DFT results

PBE run on Bi2RuAlO6 (R3, rhombohedral), with the lattice vectors of Bi2RuFeO6 finished: density of states N(E) averaged over approximately E_F ± 0.2 eV = 0.459 states/eV per atom, spin polarization around the Fermi energy = -95.92 %, largest on-site spin moment = 0.576 μ_B
GFN1-xTB (tight binding) run on ordered Ge0.5Si2.5N4 (Pm, monoclinic), -2.4% (010) biaxial strain finished: atomic volume = 11.2 Å^3/atom
AM05 run on SrIn2TiO6 (R32, rhombohedral) finished: effective mass of electrons = 1.06 m0
B3LYP run on In2GaAlSbAs3 (Cm), -4.5% uniaxial strain along [100] (remark: doubtful: the step to a band edge, which was taken from another method's bands, may not hold here) finished: computed energy band gap = 0.82 eV
r²SCAN run on CoNiGeSi (Pm), -1.6% uniaxial strain along [100] finished: density of states N(E) averaged over approximately E_F ± 0.2 eV = 0.300 states/eV per atom
optB88-vdW run on Ge2SbAlTe5 (P3m1, trigonal) (remark: doubtful: the gap is so narrow that the bands may be crossed or inverted) finished: computed energy band gap = 0.08 eV
PBE run on Cs2Pb2Br3I3 (Pmmm) finished: effective mass of electrons = 0.19 m0
LDA run on CuGe3Te4 (Cmmm, orthorhombic), -0.8% [001] uniaxial strain finished: density of states N(E) averaged over approximately E_F ± 0.2 eV = 0.370 states/eV per atom, strain-induced change in total energy = 0.432 meV atom⁻¹, axial stress under uniaxial loading (tensile positive) = -0.672 GPa